NH₂- and NH-covered beta-phase Si₃N₄(0001) (6.0 and 6.0 per nm², respectively), C atom (in a molecule with no bond to the surface; bonded to 2 H, N and C; one of 8 alike) of intact adsorbed Hf(NEt2)4, 0.67 nm⁻² coverage by r²SCAN on r²SCAN+rVV10 geometries → ground-state partial charge on C from Bader analysis 0.43 e, final-state Bader charge of C, including the core-hole charge -0.74 e, number of electrons gained by the adsorbate on core-hole formation from Bader analysis, which overestimates the charge transfer 0.05, peak-to-peak variation of the initial-state carbon 1s shift among like atoms 0.47 eV
clean (110) surface of tungsten, C atom (bonded to H, 2 C and Ru; one of 5 alike) of intact adsorbed RuCpEt(CO)2, 0.88 nm⁻² coverage by r²SCAN on r²SCAN+rVV10 geometries → ground-state partial charge on C from Bader analysis -0.12 e, peak-to-peak variation of the initial-state carbon 1s shift among like atoms 0.16 eV
pristine MgO(100), C atom (in C5HF6O2; bonded to H and 2 C) of reacted hexafluoroacetylacetone (enol) (split into C5HF6O2 (on Mg) and H (on O)), 0.71 nm⁻² coverage by r²SCAN on r²SCAN+rVV10 geometries (remark: other products may be lower) → ground-state partial charge on C from Bader analysis -0.06 e
pristine (001) facet of C54-type TiSi₂, C atom (bonded to 2 H and O, and to Si of the surface) of intact adsorbed HCHO, 0.64 nm⁻² coverage by r²SCAN on r²SCAN+rVV10 geometries (remark: the thin slab distorts; the surface is metastable, as it has a lower form) → ground-state partial charge on C from Bader analysis -0.17 e, final-state Bader charge of C, including the core-hole charge -0.81 e, number of electrons gained by the adsorbate on core-hole formation from Bader analysis, which overestimates the charge transfer 0.48
clean (110) surface of molybdenum, C atom (bonded to H, 2 C and Ru; one of 3 alike) of intact adsorbed (benzene)(1,3-cyclohexadiene)ruthenium, 0.89 nm⁻² coverage by r²SCAN on r²SCAN+rVV10 geometries (remark: partly dissociated, with a bond stretched by over 18%; a charge-transfer final state, so the main line may lie higher) → final-state Bader charge of C, including the core-hole charge -1.19 e, number of electrons gained by the adsorbate on core-hole formation from Bader analysis, which overestimates the charge transfer 0.89
bare In0.5Ga0.5As(110), C atom (bonded to O, and to Ga of the surface) of intact adsorbed CO, coverage 0.69 per nm² by r²SCAN on r²SCAN+rVV10 geometries (remark: the alloy is an ordered stand-in) → ground-state partial charge on C from Bader analysis 1.06 e
4H-SiC in P63mc, S on C's site next to interstitial N, 4H polytype, charge -1, on the C site with 4 Si at 1.88 to 1.90 Å by r2SCAN meta-GGA → mean Bader charge per atom for 2 C atoms lying 3.8 Å from the defect center -2.73 e, Bader effective charge of an individual C atom at a distance of 4.1 Å from the defect center -2.74 e, mean Bader charge per atom for 2 C atoms lying 4.6 Å from the defect center -2.70 e
hydroxylated (111)-oriented slab of bixbyite Y₂O₃ with 3.1 bridged OH groups per nm², C atom (in C5HF6O2; bonded to H and 2 C) of reacted hexafluoroacetylacetone (enol) (split into C5HF6O2 (on Y) and H (on O)), 0.52 nm⁻² coverage by r²SCAN on r²SCAN+rVV10 geometries (remark: other products may be lower) → ground-state partial charge on C from Bader analysis 0.04 e
pristine NiAl(110), C atom (bonded to 2 H, N and C) of intact adsorbed EtNH2, 1.08 nm⁻² coverage by r²SCAN on r²SCAN+rVV10 geometries → ground-state partial charge on C from Bader analysis 0.31 e
amorphous SiO₂ surface with OSiMe3 and OH densities of 2.1 and 2.1 nm⁻², respectively, C atom (in C5H9N2, which has no bond to the surface; bonded to H, C and N; one of 2 alike) of reacted 1,3-dimethylimidazol-2-ylidene (turned into C5H9N2 (with H from the slab, with no bond to the surface)), 0.69 nm⁻² coverage by r²SCAN on r²SCAN+rVV10 geometries (remark: one small patch, and a learned potential made the glass; the surface is metastable, as it has a lower form; other products may be lower) → ground-state partial charge on C from Bader analysis 0.36 e, final-state Bader charge of C, including the core-hole charge -0.78 e, number of electrons gained by the adsorbate on core-hole formation from Bader analysis, which overestimates the charge transfer 0.10
clean (0001) surface of cobalt, C atom (bonded to H and 2 C) of intact adsorbed PhSH, 1.19 nm⁻² coverage by r²SCAN on r²SCAN+rVV10 geometries (remark: at best metastable, as a reacted form is lower) → ground-state partial charge on C from Bader analysis -0.23 e, final-state Bader charge of C, including the core-hole charge -1.24 e, number of electrons gained by the adsorbate on core-hole formation from Bader analysis, which overestimates the charge transfer 0.87
hydroxylated β-Ga2O3(010), with 5.8 terminal OH and 5.8 bridging OH per nm², C atom (in C2H6Al; bonded to 3 H and Al; C-Al 2.00 Å) of the adsorbed product of the step O-H* + AlMe3 → O-AlMe2* + CH4, coverage 0.73 per nm² by r²SCAN on r²SCAN+rVV10 geometries (remark: the product may have lower forms) → ground-state partial charge on C from Bader analysis -0.59 e, final-state Bader charge of C, including the core-hole charge -1.31 e, number of electrons gained by the adsorbate on core-hole formation from Bader analysis, which overestimates the charge transfer 0.11
bare Ge(100) in the p(2×2) buckled-dimer reconstruction, C atom (bonded to 3 H and Pt; one of 3 alike) of intact adsorbed Pt(MeCp)Me3, 0.78 nm⁻² coverage by r²SCAN on r²SCAN+rVV10 geometries (remark: partly dissociated, with a bond stretched by over 18%; at best metastable, as a reacted form is lower) → ground-state partial charge on C from Bader analysis -0.05 e, final-state Bader charge of C, including the core-hole charge -1.07 e, number of electrons gained by the adsorbate on core-hole formation from Bader analysis, which overestimates the charge transfer 0.49, peak-to-peak variation of the initial-state carbon 1s shift among like atoms 0.32 eV
pristine AlN(101̄0), C atom (in C2H6N; bonded to 3 H and N; C-N 1.46 Å) of reacted W(NtBu)2(NMe2)2 (split into C10H24N3W (on Al and N) and C2H6N (on Al)), 0.59 nm⁻² coverage by r²SCAN on r²SCAN+rVV10 geometries (remark: other products may be lower) → ground-state partial charge on C from Bader analysis 0.37 e, final-state Bader charge of C, including the core-hole charge -0.77 e, number of electrons gained by the adsorbate on core-hole formation from Bader analysis, which overestimates the charge transfer 0.13
amorphous HfO₂ surface at a coverage of 6.7 OH per nm², C atom (bonded to 3 H and N) of intact adsorbed MeNH2, 0.84 nm⁻² coverage by r²SCAN on r²SCAN+rVV10 geometries (remark: one small patch, and a learned potential made the glass) → ground-state partial charge on C from Bader analysis 0.40 e, final-state Bader charge of C, including the core-hole charge -0.76 e, number of electrons gained by the adsorbate on core-hole formation from Bader analysis, which overestimates the charge transfer 0.13
buckled-dimer Si₀.₅Ge₀.₅(100)p(2×2) surface without adsorbates, C atom (bonded to H and 2 C; C-C 1.37 to 1.43 Å) of intact adsorbed Ru(EtCp)2, 0.82 nm⁻² coverage by r²SCAN on r²SCAN+rVV10 geometries (remark: one random arrangement of the alloy; partly dissociated, with a bond stretched by over 18%) → ground-state partial charge on C from Bader analysis -0.14 e
hydroxylated anatase TiO2(001), with 4.7 terminal OH per nm², C atom (bonded to N and 2 C; C-N 1.35 Å, C-C 1.40 to 1.41 Å) of intact adsorbed benzotriazole, coverage 0.78 per nm² by r²SCAN on r²SCAN+rVV10 geometries (remark: the real surface's full reconstruction is left out) → ground-state partial charge on C from Bader analysis 0.33 e, final-state Bader charge of C, including the core-hole charge -0.77 e, number of electrons gained by the adsorbate on core-hole formation from Bader analysis, which overestimates the charge transfer 0.11
Al₂O₃(11̄02) (α phase, clean surface), C atom (in C5H7O2; bonded to H and 2 C) of reacted acetylacetone (enol) (split into C5H7O2 (on Al) and H (on O)), 0.82 nm⁻² coverage by r²SCAN on r²SCAN+rVV10 geometries (remark: other products may be lower) → ground-state partial charge on C from Bader analysis -0.08 e, final-state Bader charge of C, including the core-hole charge -1.27 e, number of electrons gained by the adsorbate on core-hole formation from Bader analysis, which overestimates the charge transfer 0.11
hydroxyl-terminated hexagonal La₂O₃(0001) with a surface OH density of 10.0 nm⁻², C atom (bonded to H and 2 C; one of 5 alike) of intact adsorbed aniline, 0.83 nm⁻² coverage by r²SCAN on r²SCAN+rVV10 geometries (remark: one of several forms of this termination; the surface is metastable, as it has a lower form; a bond of the surface opens; a little less sure, as it converged slowly) → final-state Bader charge of C, including the core-hole charge -1.25 e, number of electrons gained by the adsorbate on core-hole formation from Bader analysis, which overestimates the charge transfer 0.12
Ti₂AlN in #194, carbon hopping between interstitial positions, equilibrium configuration C replacing N (host N ejected), highest transition state for diffusion in 3D, 1-fold N coordination by r2SCAN meta-GGA → QTAIM atomic charge q(C) -0.70 e, C Bader volume 9.8 Å^3
bare θ-TaN(0001), ending in Ta, C atom (in CH2O; bonded to H and O, and to 3 Ta of the surface) of reacted HCOOH (split into CH2O (on Ta) and O (on Ta)), 1.12 nm⁻² coverage by r²SCAN on r²SCAN+rVV10 geometries (remark: the surface is metastable, as it has a lower form; other products may be lower) → ground-state partial charge on C from Bader analysis -0.41 e, final-state Bader charge of C, including the core-hole charge -0.87 e, number of electrons gained by the adsorbate on core-hole formation from Bader analysis, which overestimates the charge transfer 0.83
bare zinc-blende ZnS(110), C atom (bonded to 2 O and C) of intact adsorbed acetic acid, coverage 0.82 per nm² by r²SCAN on r²SCAN+rVV10 geometries (remark: less sure, as electrons probably drifted into a level that the hole pulls down) → final-state Bader charge of C, including the core-hole charge 0.41 e, number of electrons gained by the adsorbate on core-hole formation from Bader analysis, which overestimates the charge transfer 0.46
clean (111) surface of aluminum, C atom (in C11H10Co2O5; bonded to 3 H and C; one of 3 alike) of the adsorbed product of the step CCTBA → CO* + C11H10Co2O5* (CCTBA dissociates at its Co-C bond), 0.91 nm⁻² coverage by r²SCAN on r²SCAN+rVV10 geometries (remark: the product may have lower forms) → ground-state partial charge on C from Bader analysis -0.05 e, final-state Bader charge of C, including the core-hole charge -1.12 e, number of electrons gained by the adsorbate on core-hole formation from Bader analysis, which overestimates the charge transfer 0.61, peak-to-peak variation of the initial-state carbon 1s shift among like atoms 0.12 eV
bare Ir(111), C atom (bonded to 3 H and C; C-C 1.49 Å; one of 4 alike) of intact adsorbed Ir(acac)3, coverage 0.63 per nm² by r²SCAN on r²SCAN+rVV10 geometries → ground-state partial charge on C from Bader analysis -0.02 e, final-state Bader charge of C, including the core-hole charge -1.15 e, number of electrons gained by the adsorbate on core-hole formation from Bader analysis, which overestimates the charge transfer 0.62, peak-to-peak variation of the initial-state carbon 1s shift among like atoms 0.40 eV